monoclinic ZrY5Sb6 in #12 by v2-sregTM → density of states within about 0.4 eV of the Fermi level 0.296 states/eV per atom
orthorhombic Ga2CaSr2Ge2(010) surface in #71, d_slab = 4.6 Å by HSE06 (remark: doubtful: it includes the strain energy of another functional's geometry) → surface energy 0.80 J/m²
cubic BiIrSc(110) surface in #216, d_slab = 9.0 Å by r²SCAN → density of states within about 0.2 eV of the Fermi level 0.720 states/eV per atom
tetragonal La5P4S(100) surface in #139, d_slab = 8.4 Å by r²SCAN → mean distance to the nearest neighbour 2.868 Å, distance between the film's outermost nuclei 6.409 Å, shortest distance between two atoms 2.833 Å
CdK2GeSe4, film with its surfaces parallel to the (100) planes, roughly 8 angstroms thick, using the ordered phase's crystallographic axes, outermost selenium atoms replaced by sulfur by PBEsol+D3(BJ) → electron affinity 3.68 eV
hexagonal In6Y2La in #191, neutral Y antisite on the In site (Y(In)), 27-site supercell by HSE06 → density of states within about 0.4 eV of the Fermi level 0.355 states/eV per atom
monoclinic W2AgYO8 in #12, neutral Ag antisite on the W site (Ag(W)) (4-fold site), 24-site supercell by r²SCAN → net spin moment of the cell 1 μB, largest spin moment on one atom 0.214 μB
tetragonal Ni2Mo3Ru3 in #99 by r²SCAN → density of states within about 0.4 eV of the Fermi level 0.804 states/eV per atom
tetragonal Sn2Mg2Sr in #129 by r²SCAN → formation energy -0.49 eV per atom
rhombohedral Al4Cu2Co in #166, neutral Cu vacancy (V(Cu)), 28-site supercell by PBEsol+DMFT → largest lasting moment of a d shell in the paramagnet 0.384 μB, largest instantaneous moment of a d shell 1.411 μB
monoclinic Ni3PdCo4 in #12 by PBEsol → volume 11.0 Å³ per atom
orthorhombic Sn4InSr(010) surface in #71, d_slab = 10.5 Å by PBEsol → work function 3.97 eV